{"compound": "decomposition of SiH₂I₂* to SiHI₂* + H* over silicon-terminated tetragonal MoSi₂(112) with preadsorbed bromine (6.5 atoms/nm²)", "system": "A = 1.24 nm²", "method": "rev-vdW-DF2", "remark": "the layer has a lower arrangement that the search missed; the surface itself rearranges; the layer rearranges into a higher form than its reference, and a lower one may exist", "Si-H separation at the saddle point for the dissociating bond [Å]": 2.03, "imaginary frequency of the transition state (magnitude, rigid slab) [cm^-1]": 535, "q_Bader(ads) at the TS [e]": -0.31, "zero-point energy correction to the forward activation energy [eV]": -0.10}
{"compound": "splitting of adsorbed SiH₃CH₃ into adsorbed SiH₂CH₃ and one hydrogen adatom on Si-terminated NbSi₂(101̄2) with silicon predeposited at an areal density of 13.7 atoms/nm²", "system": "A = 1.53 nm²", "method": "rev-vdW-DF2", "remark": "the layer has a lower arrangement that the search missed", "Si-H separation at the saddle point for the dissociating bond [Å]": 1.79, "imaginary frequency of the transition state (magnitude, rigid slab) [cm^-1]": 239, "q_Bader(ads) at the TS [e]": -0.22, "zero-point energy correction to the forward activation energy [eV]": -0.06}
{"compound": "the reaction Si3H8* → SiH3SiH2SiH2* + H* on Si-terminated Mo3Si(110) precovered with 3.7 PF3 per nm²", "system": "1.35 nm² cell", "method": "rev-vdW-DF2", "remark": "the layer rearranges into a higher form than its reference, and a lower one may exist", "Si-H separation at the saddle point for the dissociating bond [Å]": 2.25, "imaginary frequency of the transition state (magnitude, rigid slab) [cm^-1]": 508, "q_Bader(ads) at the TS [e]": -0.33, "zero-point energy correction to the forward activation energy [eV]": -0.06}
{"compound": "H stripping from SiH₃OC(CH₃)(CHC(CH₃)(O))* to SiH₂OC(CH₃)(CHC(CH₃)(O))* + H* on NiSi(010) with Ni/Si termination (axes b < a < c)", "method": "rev-vdW-DF2", "remark": "the barrier may be too low, as DFT didn't follow the whole path", "Si-H separation at the saddle point for the dissociating bond [Å]": 2.37, "imaginary frequency of the transition state (magnitude, rigid slab) [cm^-1]": 429, "q_Bader(ads) at the TS [e]": -2.17, "zero-point energy correction to the forward activation energy [eV]": -0.05}